Simulation summary

At the r²SCAN-D4//ωB97X-D3(BJ) level, the bimolecular gas-phase exchange Nb(CH$_3$O)$_5$ + SiH$_2$Cl$_2$ → Nb(CH$_3$O)$_4$Cl + SiH$_2$ClOCH$_3$ (remark: not checked against measurements) shows an enthalpy change from reactants to products at 298 K of -50.2 kJ mol⁻¹.
At the rev-vdW-DF2//PBE0-D3(BJ) level, the gas-phase reaction SiH4 → SiH3 + H (remark: not checked against measurements) shows a molar enthalpy of reaction at 298 K of 376.4 kJ mol⁻¹.